DFT results

We ran r2SCAN+SOC on Pt at the Ag position (site 1 of 3) in orthorhombic GaZn$_{3}$Ag$_{4}$Ba$_{2}$ in C222 (1 of 12 replaced) (remark: doubtful: it includes the strain energy of another functional's geometry) and found that its substitution energy E$_{sub}$ is -1.09 eV.